First-principles data

clean TiN(100), bis(ethylcyclopentadienyl)ruthenium adsorbed on a full inhibitor layer of octylphosphonic acid (bound by OctPO3H2 → PC8H18O3* + ½ H2; 5.0 per nm²), less one molecule per cell,, supercell area 1.78 nm², p_gas = 10 Pa by transition-state theory on rev-vdW-DF2//r²SCAN+rVV10 (remark: not checked against measurements; its electronic state is in doubt; with estimated vibrations) → log10 of the equilibrium fractional coverage by the intact molecule, ignoring reactions (250 °C) -10.4
amorphous HfO2 with 6.7 OH per nm², reaction [C4H7O2]* + HfCl4 → Cl* + [C4H7O2]HfCl3* at a full inhibitor layer of butanoic acid (bound by nPrCOOH + OH* → C4H7O2* + H2O; 5.0 per nm²), 1.19 nm² cell, gas at 10 Pa by transition-state theory on HSE06-D3(BJ)//r²SCAN+rVV10 (remark: not checked against measurements; a higher saddle may lie on the way; an unconfirmed saddle; in the adsorbed product the ligand only bridges to the surface; one patch of a glass that a learned potential made; the product can fall back, so it assumes a further step that takes 1 s; with estimated vibrations) → log10 of the net rate per site in s⁻¹, ignoring competing reactions (150 °C) -11.7, log10 of the net rate per site in s⁻¹, ignoring competing reactions (250 °C) -12.0, log10 of the net rate per site in s⁻¹, ignoring competing reactions (350 °C) -12.2
clean Ru(0001) surface, reaction Ru(tmm)(CO)3 → Ru(tmm)(CO)2* + CO* (Ru(tmm)(CO)3 = tricarbonyl(trimethylenemethane)ruthenium) at a full inhibitor layer of p-toluidine (bound by toluidine → C7H8N* + ½ H2; 1.9 per nm²), less one molecule per cell,, cell footprint 1.57 nm² by optB88-vdW//r²SCAN+rVV10 (remark: not checked against measurements; an unconfirmed saddle) → transition-state energy (relative to the separated reactants) -2.73 eV, activation barrier (from the adsorbed state) 0.47 eV, shift of the transition-state energy by the inhibitor (inhibited less uninhibited surface, each at its best site) 0.42 eV
W(110) with a (2×1) overlayer of 0.5 ML O in threefold hollow sites, reaction MoCl5 → MoCl4* + Cl* at a full inhibitor layer of (dimethylamino)trimethylsilane (bound by SiMe3(NMe2) → SiC3H9* + C2H6N*; 1.2 per nm²), supercell area 1.70 nm², p_gas = 10 Pa by transition-state theory on rev-vdW-DF2//r²SCAN+rVV10 (remark: not checked against measurements; its electronic state is in doubt; with estimated vibrations) → log10 of the reverse rate constant in s⁻¹ (400 °C) 3.7
SiOCH-like methylated a-SiO2 (2.8 Si-CH3/nm², 1.4 OH/nm²) after WCl5 has reacted with surface O-H to give surface O-WCl4 and release HCl, H2 adsorbed, cell footprint 1.45 nm² by transition-state theory on HSE06-D3(BJ)//r²SCAN+rVV10 (remark: not checked against measurements; one patch of a glass that a learned potential made; the reference surface relaxed to a lower form; the slab may have a lower form) → log10 of the rate constant of molecular desorption in s⁻¹ (150 °C) 12.1, log10 of the rate constant of molecular desorption in s⁻¹ (250 °C) 12.0, log10 of the rate constant of molecular desorption in s⁻¹ (350 °C) 11.9, log10 of the rate constant of molecular desorption in s⁻¹ (450 °C) 11.8